Compound	Symmetry	Case	Theory	Remark	Result
ScAl	Pm-3m	Ga on Sc's site	r²SCAN	not checked against measurements	heat of solution of gallium (references: bulk Ga and bulk Sc) 1.19 eV
amorphous In-Ga oxide (In:Ga = 3:1)	-	In atom (bonded to 5 O at 2.07 to 2.21 Å), defect-free, quenched sample 8	HSE06 on r2SCAN geometries	such values missed their lab check, which had only other elements; a learned potential made the glass	¹¹⁵In NMR quadrupolar coupling parameter C_Q 226 MHz